Simulation summary

Mo(CO)6 adsorbed on a full inhibitor layer of acetylacetone (enol) (bound by Hacac → C5H7O2* + ½ H2; 2.7 per nm²), less one molecule per cell, on clean (110) facet of W (slab cell with a surface area of 1.48 nm²) was studied in r²SCAN+rVV10 (remark: the adsorbed molecule has taken so much charge that it has all but reacted), where its minimum C(molecule)–W(surface) distance equals 2.08 Å, its z(Mo, precursor) − z(top heavy atom, undisturbed layer) equals -0.7 Å and its net molecular charge in the adsorbed state (Bader partitioning) equals -3.71 e.